Task: estimate the r2SCAN+rVV10 result for the reaction Ge-H* + Si2H6 → Ge-SiH3* + SiH4 on Ge(100)-(2×1), with one H on each dimer atom (1.28 nm² cell) (remark: not checked against measurements; other bonds change too).
Answer: reaction energy (from the separated reactants to the adsorbed products) -0.56 eV, reaction energy (from the separated reactants to the separated products) -0.42 eV and desorption energy of the gaseous product 0.15 eV

Task: estimate the optB88-vdW//r2SCAN+rVV10 result for the reaction HfCl4 → HfCl3* + Cl* at a full inhibitor layer of butyltrihydroxysilane (bound by Si(nBu)(OH)3 + OH* → SiC4H11O3* + H2O; 4.2 per nm²) on amorphous HfO2 with 6.7 OH per nm² (1.19 nm² cell) (remark: not checked against measurements; one patch of a glass that a learned potential made; the reference layer relaxed to a lower form).
Answer: reaction energy (from the separated reactants to the adsorbed products) 0.03 eV

Q: What does transition-state theory on r2SCAN+rVV10 give for the reaction Hf(NMe2)4 → Hf(NMe2)3* + NMe2* (Hf(NMe2)4 = tetrakis(dimethylamido)hafnium) at a full inhibitor layer of phenol (bound by phenol → C6H5O* + ½ H2; 2.5 per nm²), less one molecule per cell, on clean Ru(0001) (1.57 nm² supercell, gas pressure 10 Pa) (remark: not checked against measurements; the inhibitors move aside, over an unknown barrier; with estimated vibrations)?
A: The log10 of the prefactor of the reaction from the adsorbed state in s⁻¹ (250 °C) is 8.6 and the log10 of the rate constant of the reaction from the adsorbed state in s⁻¹ (250 °C) is 3.1.

Task: estimate the rev-vdW-DF2//r2SCAN+rVV10 result for the reaction RuCpEt(CO)2 → Ru(C5H5)(CO)2* + Et* (RuCpEt(CO)2 = dicarbonyl(cyclopentadienyl)(ethyl)ruthenium) at a full inhibitor layer of butanethiol (bound by BuSH → C4H9S* + ½ H2; 5.6 per nm²), less one molecule per cell, on clean TiN(100) (1.78 nm² of surface per supercell) (remark: not checked against measurements; from a constrained structure, not a true saddle; its electronic state is in doubt; the inhibitors move aside, over an unknown barrier; the reference layer relaxed to a lower form).
Answer: activation barrier (from the adsorbed state) 4.14 eV

Task: estimate the transition-state theory on r2SCAN+rVV10 result for the reaction [C4H9S]* + AlH3(NMe3) → H* + [C4H9S]AlH2(NMe3) (AlH3(NMe3) = trihydrido(trimethylamine)aluminium) at a full inhibitor layer of butanethiol (bound by BuSH → C4H9S* + ½ H2; 6.1 per nm²), less one molecule per cell, on bare Cu(111) (1.48 nm² cell, gas at 10 Pa) (remark: not checked against measurements; from a constrained structure, not a true saddle; the top may be a constrained point on the way into the layer; with estimated vibrations).
Answer: Arrhenius activation energy of the reaction from the adsorbed state (250 °C) 0.32 eV, log10 of the prefactor of the reaction from the adsorbed state in s⁻¹ (250 °C) 12.1, log10 of the rate constant of the reaction from the adsorbed state in s⁻¹ (250 °C) 9.0, log10 of the reverse rate constant in s⁻¹ (250 °C) 1.1 and log10 of the reaction probability per collision (250 °C) -4.7

Task: estimate the transition-state theory on r2SCAN+rVV10 result for tetrakis(dimethylamido)hafnium adsorbed on a full inhibitor layer of tris(dimethylamino)(methyl)silane (bound by SiMe(NMe2)3 → SiC5H15N2* + C2H6N*; 1.3 per nm²), less one molecule per cell, on clean W(110) (1.48 nm² of surface per supercell) (remark: not checked against measurements; with estimated vibrations).
Answer: Arrhenius activation energy of molecular desorption (250 °C) 2.32 eV, log10 of the prefactor of molecular desorption in s⁻¹ (250 °C) 23.7, log10 of the rate constant of molecular desorption in s⁻¹ (150 °C) -4.0, log10 of the rate constant of molecular desorption in s⁻¹ (250 °C) 1.3 and log10 of the rate constant of molecular desorption in s⁻¹ (350 °C) 4.9

Q: What does transition-state theory on r2SCAN+rVV10 give for the reaction Mo(PhEt)2 → Mo(PhEt)* + PhEt (Mo(PhEt)2 = bis(ethylbenzene)molybdenum) on hydroxylated α-cristobalite SiO$_2$(101) (4.9 single silanols/nm²) (1.63 nm² supercell, gas pressure 10 Pa) (remark: this method missed its lab check on sticking probabilities; a lower path may exist; the adsorbed product is no minimum; the products lie above the transition state)?
A: The log10 of the net rate per site in s⁻¹, ignoring competing reactions (150 °C) is -23.9, the log10 of the net rate per site in s⁻¹, ignoring competing reactions (250 °C) is -18.6, the log10 of the net rate per site in s⁻¹, ignoring competing reactions (350 °C) is -15.0 and the log10 of the net rate per site in s⁻¹, ignoring competing reactions (450 °C) is -12.6.

Task: estimate the transition-state theory on optB88-vdW//r2SCAN+rVV10 result for the reaction Ru(cymene)(chd) → Ru(cymene)* + chd (Ru(cymene)(chd) = (1,3-cyclohexadiene)(p-cymene)ruthenium) on a-Al$_2$O$_3$ slab with 7.2 surface OH per nm² (1.11 nm² supercell, gas pressure 10 Pa) (remark: r2SCAN+rVV10 missed its lab check on sticking probabilities; a lower path may exist; crowded by its periodic images; includes a surface proton's move; one patch of a glass that a learned potential made; other bonds change too; the adsorbed product is no minimum; the products lie above the transition state; the saddle may be that of another motion; the slab has a lower form).
Answer: log10 of the net rate per site in s⁻¹, ignoring competing reactions (150 °C) -24.8, log10 of the net rate per site in s⁻¹, ignoring competing reactions (250 °C) -17.9, log10 of the net rate per site in s⁻¹, ignoring competing reactions (350 °C) -14.5 and log10 of the net rate per site in s⁻¹, ignoring competing reactions (450 °C) -12.1

Q: What does transition-state theory on optB88-vdW//r2SCAN+rVV10 give for the reaction [C5H14NSi]* + Ru(tmm)(CO)3 → [C5H14NSi]Ru(tmm)(CO)2* + CO (Ru(tmm)(CO)3 = tricarbonyl(trimethylenemethane)ruthenium) at a full inhibitor layer of (dimethylamino)trimethylsilane (bound by SiMe3(NMe2) → SiC5H14N* + H*; 2.7 per nm²), less one molecule per cell, on bare CoSi2(111), ending in a Si-Co-Si trilayer (1.10 nm² cell, gas at 10 Pa) (remark: not checked against measurements; from a constrained structure, not a true saddle; the final products' energy is unknown; with estimated vibrations)?
A: The log10 of the net rate per site in s⁻¹, ignoring competing reactions (150 °C) is -26.5, the log10 of the net rate per site in s⁻¹, ignoring competing reactions (250 °C) is -22.0 and the log10 of the net rate per site in s⁻¹, ignoring competing reactions (350 °C) is -19.0.

Q: What does transition-state theory on HSE06-D3(BJ)//r2SCAN+rVV10 give for the reaction N-H* + Ru(PhEt)(Et-chd) → N-Ru(Et-chd)(PhEt·H)* (Ru(PhEt)(Et-chd) = (1-ethyl-1,4-cyclohexadiene)(ethylbenzene)ruthenium) on amorphous Si3N4 with 4.3 F and 4.3 NH per nm² (1.16 nm² cell, gas at 10 Pa) (remark: r2SCAN+rVV10 missed its lab check on sticking probabilities; a higher saddle may lie on the way; a lower path may exist; crowded by its periodic images; its edge-sharing tetrahedra may be unusually reactive; one patch of a glass that a learned potential made; the product can fall back, so it assumes a further step that takes 1 s; the slab has a lower form; with estimated vibrations)?
A: The log10 of the net rate per site in s⁻¹, ignoring competing reactions (150 °C) is -17.6, the log10 of the net rate per site in s⁻¹, ignoring competing reactions (250 °C) is -15.1, the log10 of the net rate per site in s⁻¹, ignoring competing reactions (350 °C) is -15.1 and the log10 of the net rate per site in s⁻¹, ignoring competing reactions (450 °C) is -15.2.

Q: What does rev-vdW-DF2//r2SCAN+rVV10 give for the reaction [C4H9S]* + MoCl5 → Cl* + [C4H9S]MoCl4 at a full inhibitor layer of butanethiol (bound by BuSH → C4H9S* + ½ H2; 5.4 per nm²) on clean Pt(111) (1.67 nm² of surface per supercell) (remark: not checked against measurements; a lower path may exist; the top may be a constrained point on the way into the layer)?
A: The transition-state energy (relative to the separated reactants) is 1.24 eV.

Q: What does transition-state theory on rev-vdW-DF2//r2SCAN+rVV10 give for the reaction O-H* + Ru(EtCp)(NC4H4) → O-Ru(NC4H4)* + EtCpH (Ru(EtCp)(NC4H4) = (ethylcyclopentadienyl)(pyrrolyl)ruthenium) on OH-terminated a-MoO$_3$ (4.1 OH/nm²) as a model for molybdenum native oxide (1.46 nm² supercell, gas pressure 10 Pa) (remark: this method missed its lab check on sticking probabilities; one patch of a glass that a learned potential made)?
A: The log10 of the rate constant of the reaction from the adsorbed state in s⁻¹ (250 °C) is -1.8.

Q: What does transition-state theory on r2SCAN+rVV10 give for MoCl5 adsorbed on a full inhibitor layer of (dimethylamino)trimethylsilane (bound by SiMe3(NMe2) + H* → SiC3H9* + C2H7N; 3.4 per nm²) on Si(100)-(2×1), with one OH and one H on each dimer, and every OH on the same side of the row (1.18 nm² cell) (remark: not checked against measurements; with estimated vibrations)?
A: The Arrhenius activation energy of molecular desorption (400 °C) is 0.52 eV, the log10 of the prefactor of molecular desorption in s⁻¹ (400 °C) is 16.5, the log10 of the rate constant of molecular desorption in s⁻¹ (250 °C) is 11.5 and the log10 of the rate constant of molecular desorption in s⁻¹ (400 °C) is 12.7.

Task: estimate the transition-state theory on r2SCAN+rVV10 result for the reaction Ru(cymene)(chd) → Ru(chd)* + cymene* (Ru(cymene)(chd) = (1,3-cyclohexadiene)(p-cymene)ruthenium) on clean Mo(110) (1.12 nm² supercell, gas pressure 10 Pa) (remark: this method missed its lab check on sticking probabilities; a by-product's leaving isn't counted; a higher saddle may lie on the way; crowded by its periodic images; the adsorbed molecule has a nearly broken bond; the product can fall back, so it assumes a further step that takes 1 s; with estimated vibrations).
Answer: log10 of the net rate per site in s⁻¹, ignoring competing reactions (150 °C) -20.6, log10 of the net rate per site in s⁻¹, ignoring competing reactions (250 °C) -16.3, log10 of the net rate per site in s⁻¹, ignoring competing reactions (350 °C) -13.4 and log10 of the net rate per site in s⁻¹, ignoring competing reactions (450 °C) -11.3